First-principles data

Formula; Symmetry; System; Theory; Remark; Result; expt.
ordered Y2P0.5As0.5Bi; P2/m, #10; -; BEEF-vdW; -; N(E) within ~0.2 eV of EF 0.204 states/eV per atom; -
RbBrF2; R-3m, #166; lattice fixed to that of KBrF2; DFT-HSE06; -; "average distance from each atom to its closest neighbor 2.142 angstrom; mean distance d_avg of the 6 nearest atoms from the Rb site 2.724 angstrom"; -
ordered Mg0.5Zn0.5S0.25Te0.75; Pmm2, #25; -; PBEsol+D3(BJ); -; cell volume per atom 27.7 Å^3/atom; -
cubic indium nitride; -; -4.5% (110) biaxial strain, out-of-plane dimension fixed; DFT-HSE06; -; calculated band-gap energy 0.77 eV; unstrained InN (zincblende, F-43m): band gap 0.61 eV (direct)
RhPt3Zn4; P4/mmm, #123; +1.5% shear deformation between [100] and [001]; DFT-PBEsol; -; "N(E) within ~0.2 eV of EF 0.214 states/eV per atom; strain energy per atom 1.071 meV/atom; shear stress 1.657 GPa"; -
Cu2HgGeTe2SSe; Cm, #8; uniaxially strained by -2.4% along [001]; DFT-HSE06; doubtful; calculated smallest direct gap 0.513 eV; -
TaSi3CGe3; R3m, #160; -; HSE12s+SOC; -; cell volume per atom 18.9 Å^3/atom; -
Sc2In3Ga3N8; P3m1; -; DFT-PBEsol; -; me* 0.16 m₀; -
4H-SiC; P63mc; at 5 GPa; r²SCAN0; -; calculated smallest direct gap 5.427 eV; SiC (cubic, F-43m) at ambient pressure: smallest direct gap 6.0 eV (300 K)
Ca2N2F; C2/c, #15; +2% (001) biaxial strain, out-of-plane dimension fixed; DFT-PBEsol; without LO-TO splitting; maximum zone-center phonon frequency (no LO-TO splitting) 1248 cm^-1; -
GaAl2Sb3; Cmc21, #36; -; DFT-PBEsol; without LO-TO splitting; maximum zone-center phonon frequency (no LO-TO splitting) 319 cm^-1; -
BaZn2AlGe; Fmm2, #42; -; DFT-r2SCAN; -; "a 6.349 angstrom; cell parameter along the b axis 6.351 angstrom; lattice parameter c 10.91 angstrom; mass density 5.553 g/cm^3; average distance from each atom to its closest neighbor 2.793 angstrom; mean nearest-neighbour (NN) distance of germanium for a coordination number of 5 2.660 angstrom"; -
ordered In0.5Ga0.5S0.5Te0.5; P-3m1, #164; -; DFT (LDA); -; wavenumber of the lowest-lying optical phonon at the Brillouin zone centre (negative if imaginary) 21.34 cm^-1; -
BaZnIn3; I4mm; -; DFT-HSE06; -; cell volume per atom 27.7 Å^3/atom; -
Sb2GaP3; R3; on the lattice of In2GaP3; DFT-r2SCAN; -; wavenumber of the lowest-lying optical phonon at the Brillouin zone centre (negative if imaginary) -64.29 cm^-1; -
ordered In0.375Ga0.625P; R3m, #160; -; DFT-HSE06; -; calculated band-gap energy 1.69 eV; -
ordered W0.5Mo0.5Pt; I4/mmm, #139; -; DFT-r2SCAN; -; "N(E) within ~0.2 eV of EF 0.719 states/eV per atom; mean Fermi velocity ⟨vF⟩ 4.015 10⁵ m/s; intraband plasma frequency ωp (isotropic average) 5.167 eV; ħω_p,ab 5.064 eV; ħω_p,c 5.369 eV; (ρλ)_avg over directions 9.541 10⁻¹⁶ Ω m²"; -
B2AsSb; R3m, #160; +0.8% (0001) biaxial strain; TM; -; "strain energy per atom 1.841 meV/atom; avg. in-plane stress (+ = tension) 2.369 GPa"; -
PtSeTe; P-3m1; -; optB88-vdW; -; cell volume per atom 24.2 Å^3/atom; -
CsAgOsO4; I-4, #82; -; DD-RSH-CAM; -; calculated smallest direct gap 3.662 eV; -
B2PAs; Pmc21, #26; +2.4% (001) biaxial strain, out-of-plane dimension fixed; DFT-r2SCAN; -; "strain energy per atom 18.83 meV/atom; avg. in-plane stress (+ = tension) 9.425 GPa"; -
MoTaNbC3; P4mm, #99; -; r²SCAN+rVV10; -; cell volume per atom 11.0 Å^3/atom; -
AuCu4Sn; F-43m, #216; -; TPSS; doubtful: it includes the strain energy of another functional's geometry; formation energy per atom -0.02 eV atom⁻¹; -
ordered BeS0.5Se0.5; I-42d, #122; -; PET-OMAD-S+D3(BJ) (machine-learned potential); -; cell volume per atom 15.0 Å^3/atom; -
MgPt6Si; P4/mmm; -; DFT-HSE06; without LO-TO splitting; maximum zone-center phonon frequency (no LO-TO splitting) 299 cm^-1; -
ordered GdCoSi0.5Ge2.5; Amm2, #38; -; DFT-PBEsol; -; calculated band-gap energy 0.00 eV; -
AgLiSn2Br6; R3, #146; lattice fixed to that of NaLiSn2Br6; r²SCAN+D3(BJ)-ATM; -; total (electronic + ionic) dielectric constant 15.6; -
LiTiTe2; P-3m1, #164; lattice fixed to that of LiScTe2; r²SCAN+SOC; -; net magnetization 0.25 μ_B/atom; -
Cu2ZnSiSSe3; Cm, #8; -; DFT-HSE06; -; cell volume per atom 20.6 Å^3/atom; -
LuCoSi; P4/nmm, #129; -; DFT-r2SCAN; -; N(E) within ~0.2 eV of EF 0.584 states/eV per atom; -
Hg3SSe2; P3m1, #156; uniaxially strained by -1.6% along [11-20]; SCAN; -; calculated band-gap energy 0.00 eV; -
In2Au3As5; R3m, #160; lattice fixed to that of In2Au3Sb5; DFT-r2SCAN; -; wavenumber of the lowest-lying optical phonon at the Brillouin zone centre (negative if imaginary) 15.19 cm^-1; -